{"formula": "BiAsS3", "sg": "Pnma", "case": "(010) surface, 5.7 Å film", "xc": "HSE06", "ionization energy [eV]": 6.0}